Calculated properties

With HSE06, we obtain for a Te dopant on a Sb site (Te_Sb) in orthorhombic BiSbSe3 a transition level ε(+1/-1) measured from the VBM of 1.17 eV and a transition level ε(+1/-1) measured down from the CBM of 0.16 eV.
With HSE06, we obtain for Tb on Pb's site in macedonite (PbTiO3) (remark: further charges may be stable; 4f levels left out) a transition level ε(+1/0) measured from the VBM of 2.86 eV and a transition level ε(+1/0) measured down from the CBM of 0.26 eV.
With HSE06, we obtain for H at an interstitial site (H_i) in defect chalcopyrite Ga2ZnSe4 [I-4, #82] a transition level ε(+1/-1) measured from the VBM of 1.99 eV and a transition level ε(+1/-1) measured down from the CBM of 0.53 eV.
With DD-RSH-CAM, we obtain for a Te-on-Zn antisite defect (Te_Zn) in ordered Cd0.5Zn0.5Te [Cm, #8] (Wyckoff position 2a (0.75, 0, 0.42)) a transition level ε(+2/+1) measured from the VBM of 0.21 eV, a transition level ε(+2/+1) measured down from the CBM of 2.08 eV, a transition level ε(+1/0) measured from the VBM of 0.59 eV, a transition level ε(+1/0) measured down from the CBM of 1.69 eV, a transition level ε(0/-1) measured from the VBM of 1.26 eV and a transition level ε(0/-1) measured down from the CBM of 1.03 eV.